First-principles data

| compound | theory | lattice parameter a [Å] | density ρ [g cm⁻³] | average nearest-neighbor distance [Å] | minimum first-shell distance around Ge [Å] | largest Ge–ligand distance in the first coordination shell [Å] |
|---|---|---|---|---|---|---|
| zinc-blende Si0.5Ge0.5 | DFT-r2SCAN | 5.544 | 3.926 | 2.400 | 2.400 | 2.400 |